Compound  Symmetry  Method  Result
monoclinic KIBr  C2/m  r²SCAN+rVV10  hole mass along the b-axis 0.73 m0; m_h* (13° from a) 17 m0
orthorhombic CaCs2IBr3  Immm  r²SCAN+rVV10  hole mass along the b-axis 2.4 m0; hole eff. mass (a direction) 16 m0; c-axis hole mass m_h,c 34 m0
tetragonal MgCa2F6  P4_2/mnm  DFT (r2SCAN)  effective hole mass parallel to the ab plane 5.5 m0; c-axis hole mass m_h,c 5.5 m0
monoclinic FeCdTlCl5  C2/c  r²SCAN+U+rVV10  hole effective mass at 6 degrees from the crystallographic c direction 17 m0; hole mass along the b-axis 18 m0